Computed values

With transition-state theory on r²SCAN+rVV10, we obtain for the reaction GeH3* → GeH* + H2(g) (elimination from an adsorbed fragment; the group's H leaves with one of its own H atoms) at two bonded surface atoms (Ge-GeH3 and Ge-H) on H-terminated Si(110) except at the reaction site (1.25 nm² cell) (remark: not checked against measurements; a higher saddle may lie on the way; the surface rearranged as it relaxed) a log10(k/s⁻¹) at 400 °C of 0.8, a log10(k/s⁻¹) at 600 °C of 3.7, a log10(k/s⁻¹) at 800 °C of 5.5 and a log10(k/s⁻¹) at 1000 °C of 6.8.
Calculations on the etch step *Ta + *OH + HF(g) + H2O(g) → *Ta-F + H2O(g) + H2O(g) (HF turning OH into H2O, with H2O as the proton's relay) on amorphous Ta2O5 with 4.7 OH per nm² (at a site with one Ta that starts bonded to O at 1.88, O at 1.89, O at 1.90, O at 1.91 and O at 2.05 Å, 1.27 nm² cell) with transition-state theory on RPBE//r²SCAN+rVV10 (remark: not checked against measurements; one patch of a glass that a learned potential made; the saddle may be that of another motion; the surface is metastable, as it has a lower form) yield a log10 of the rate constant in s⁻¹ for reaction from the adsorbed state at 25 °C of 3.3, a log10 of the rate constant in s⁻¹ for reaction from the adsorbed state at 250 °C of 6.9 and a log10 of the rate constant in s⁻¹ for reaction from the adsorbed state at 600 °C of 8.9.
With transition-state theory on r²SCAN+rVV10, we obtain for the etch step (*Ge)SiH(OH)2 + HF(g) + H2O(g) → *GeH + H2O(g) + SiHF(OH)2(g) (HF breaking the last Si-Ge back bond, with H2O as the proton's relay) on H/Ge(111) at a coverage of one H on every top-layer Ge atom (1.25 nm² cell) (remark: this method missed its lab check on barriers) a log10 of the rate constant in s⁻¹ for reaction from the adsorbed state at 25 °C of -5.5, a log10 of the rate constant in s⁻¹ for reaction from the adsorbed state at 250 °C of 1.6 and a log10 of the rate constant in s⁻¹ for reaction from the adsorbed state at 600 °C of 5.4.
With transition-state theory on rev-vdW-DF2//r²SCAN+rVV10, we obtain for the reaction TiCl4 → TiCl3* + Cl* (dissociative adsorption) on bare Ag(111) surface (1.15 nm² cell) (remark: r2SCAN+rVV10 missed its lab check on barriers; a structure isn't fully relaxed) a log10 of the rate constant in s⁻¹ from the adsorbed state at 300 °C of 8.0 and a log10 of the rate constant in s⁻¹ from the adsorbed state at 400 °C of 8.6.
With transition-state theory on RPBE//r²SCAN+rVV10, we obtain for the reaction Al(CH3)3(g) → Al(CH3)2* + CH3* (dissociative adsorption; Al(CH3)2 goes to the Si rest atom and CH3 to the Si adatom) at an adatom and the nearest rest atom (bare Si and bare Si) on clean Si(111)-2x2, adatom model (1.54 nm² cell) (remark: r2SCAN+rVV10 missed its lab check on barriers) a log10 of the rate constant in s⁻¹ from the adsorbed state at 400 °C of 11.0, a log10 of the rate constant in s⁻¹ from the adsorbed state at 600 °C of 11.4 and a log10 of the rate constant in s⁻¹ from the adsorbed state at 800 °C of 11.7.
With transition-state theory on HSE06-D3(BJ)//r²SCAN+rVV10 with a CCSD(T) cluster correction, we obtain for the reaction O-H* + BCl3 + NMe3 → O-BCl2* + NMe3·HCl (first ligand exchange) on α-cristobalite SiO2(101) at a hydroxyl coverage of 4.9 nm⁻² (one OH per silanol Si) (1.63 nm² cell) (remark: r2SCAN+rVV10 missed its lab check on barriers; a higher saddle may lie on the way; other bonds change too) a log10 of the rate constant (s⁻¹) for reaction from the adsorbed state at 100 °C of 1.6, a log10 of the rate constant (s⁻¹) for reaction from the adsorbed state at 200 °C of 4.3, a log10 of the rate constant (s⁻¹) for reaction from the adsorbed state at 300 °C of 6.1 and a log10 of the rate constant (s⁻¹) for reaction from the adsorbed state at 400 °C of 7.4.
Calculations on the ligand transfer O* + COF2 → O-COF* + F*, which hands F to a top Al atom (originally bonded to 3 O) on bare alpha-Al2O3(0001) (1.37 nm² cell) with transition-state theory on RPBE//r²SCAN+rVV10 (remark: not checked against measurements; a barrierless path may exist; a higher saddle may lie on the way; the saddle covers only a later part of the step) yield a log10 of the rate constant (s⁻¹) from the adsorbed state at 150 °C of 9.9, a log10 of the rate constant (s⁻¹) from the adsorbed state at 250 °C of 10.3 and a log10 of the rate constant (s⁻¹) from the adsorbed state at 350 °C of 10.6.
With transition-state theory on HSE06-D3(BJ)//r²SCAN+rVV10, we obtain for the reaction O-Zr(C5H5)(NMe2)2* + H2O → O-Zr(C5H5)(NMe2)(OH)* + HNMe2 (co-reactant's ligand exchange; following O-H* + ZrCp(NMe2)3 → O-Zr(C5H5)(NMe2)2* + HNMe2; the grafted Zr is bonded to two O and one OH of the surface) on monoclinic ZrO2(001) hydroxylated to 7.5 bridging OH/nm² (1.07 nm² cell) (remark: r2SCAN+rVV10 missed its lab check on barriers; a higher saddle may lie on the way; the barrier may be largely the molecule's release from another site) a log10 of the rate constant (s⁻¹) for reaction from the adsorbed state at 300 °C of 5.4 and a log10 of the rate constant (s⁻¹) for reaction from the adsorbed state at 400 °C of 6.5.